DFT results

crystal, symmetry, method, atomic volume [Å³ per atom]
K2SmP2S7, C2, r2SCAN+rVV10, 26.1